HSE06 gives GeO2 [Pnma] a formation energy of -1.67 eV/atom. As measured, GeO2 (quartz type, P3121) has a formation enthalpy of -131.7 kcal/mol.
r²SCAN+D3(BJ) gives Bi on the Te site (site 1 of 4) in monoclinic GaIn₇Te₄Se₄ [Pm, monoclinic] (1 of 8 replaced) a lattice constant a of 7.136 Å, a lattice parameter b of 4.111 Å, a length of lattice vector c of 17.51 Å, an average nearest-neighbor distance at the 3-coordinate dopant site of 2.914 Å and a ΔV_atom/V_atom of -0.139 %.
GGA-PBEsol gives a neutral missing Mn atom (12-fold site) in cubic Mn₄C [Pm-3m, cubic] (40 atoms/cell) (remark: doubtful: a reported test of magnetic order or of stability may not show what is said of it) a net spin magnetisation per cell of 6.525 Bohr magnetons and a maximum local spin moment of 3.155 Bohr magnetons.
AM05 gives CeN [Fm-3m] an electronic density of states near the Fermi level (within about 0.4 eV) of 1.679 states/eV per atom.
GGA-PBEsol predicts that H substituting for O (next to 2 Zr) in Pb2ZrTiO6 [Cm] (1 in 18) has a substitution energy E_sub of 4.58 eV.
BEEF-vdW predicts that a slab model of the (100) surface of ZnAu₂Ca₂ (around 11 Å in thickness, indices relative to the ordered structure's axes, outermost Ca exchanged for Ba) has a vacuum work function of 2.56 eV.
GGA-PBEsol predicts that a (100)-oriented tetragonal InNi₂Np₂ surface [P4/mbm, tetragonal] (7.0-Å-thick slab) (remark: not the ground state) has a vacuum work function of 3.21 eV.
HSE06 predicts that the (010) surface of MgCd2STe2 [Imm2] (6.6 Å film) has a calculated direct band gap of 2.548 eV.
GGA-PBEsol predicts that a slab model of the (111) surface of ordered Mg₂Si₀.₂₅Sn₀.₇₅ (≈12-Å-thick layer) has an electron affinity (EA) of 3.16 eV.
B3PW91 predicts that Rb2MgCl2Br2 [I4/mmm] has a calculated largest gap near EF of 5.994 eV and a calculated HOMO-LUMO gap of 5.994 eV.
WC predicts that InGa2AlP2As2 [Fmm2] (remark: doubtful: it includes the strain energy of another functional's geometry) has a Ga₃AlP₂As₂–In₃AlP₂As₂ mixing energy (Fmm2 endmembers as reference) of 8.482 meV atom⁻¹.
rev-vdW-DF2 predicts that a neutral missing La atom (9-fold site) in tetragonal Sn₅La₈P [I-4, tetragonal] (relative to the pure elements, supercell of 28 atoms) (remark: doubtful: it includes the strain energy of another functional's geometry) has a formation energy E_f of 2.43 eV.
MACE-MPA-0 (machine-learned potential) gives Ta2W5 [R-3m] a B0 of 338 GPa.
GGA-PBEsol predicts that Zr4PtGa3 [Pmm2] has a lattice constant a of 3.801 Å, a lattice parameter b of 3.883 Å and a length of lattice vector c of 10.22 Å.
r²SCAN predicts that orthorhombic Y₃Si₄ [Cmcm, orthorhombic] has a B0 of 79 GPa.
HSE06 gives Pt on the Ir site in monoclinic IrY₂Si [C2, monoclinic] (1 of 7 replaced) an electronic density of states near the Fermi level (within about 0.4 eV) of 0.515 states/eV per atom.
HSE06 predicts that a (110)-oriented tetragonal ordered In₀.₅Ga₀.₅As surface [I-42d, tetragonal] (8.3-Å-thick slab) has a calculated direct band gap of 1.673 eV. In experiments on bulk In0.5Ga0.5As (alloy, F-43m), the band gap is 0.75 eV.
MACE-MPA-0 (machine-learned potential) gives Y on the Sr site in orthorhombic strontium scandate [Cmcm, orthorhombic] (1 of 6 replaced) a substitution energy E_sub of -1.22 eV.
GGA-PBEsol gives triclinic ZnLi₂SiSeSTe₂ [P1, triclinic] a B0 of 38 GPa.
HSE06 gives rhombohedral Zn₃BeTe₃S [R3m, rhombohedral] a formation energy of -0.62 eV/atom.
GGA-PBEsol predicts that tetragonal Fe₃V₂Ta [P4/mmm, tetragonal] (remark: without LO-TO splitting) has a highest phonon wavenumber at q = 0 (without LO–TO splitting) of 332 cm^-1.
optB88-vdW gives trigonal Sc₂BaS₃ [P-3m1, trigonal] an electronic density of states near the Fermi level (within about 0.2 eV) of 0.487 states/eV per atom, a Voigt–Reuss–Hill shear modulus of 43.37 GPa, an E_VRH of 109.6 GPa, an elastic stiffness coefficient c11 of 129.3 GPa, an elastic stiffness coefficient c12 of 38.20 GPa and an elastic stiffness coefficient c13 of 61.24 GPa.
HSEsol gives a (100)-oriented tetragonal AuCsH₃ surface [I4/mmm, tetragonal] (12.5-Å-thick slab) a calculated direct band gap of 4.015 eV.
HISS predicts that P on the S site in monoclinic Sc₄NS [C2/m, monoclinic] (1 of 6 replaced) has an electronic density of states near the Fermi level (within about 0.4 eV) of 0.426 states/eV per atom.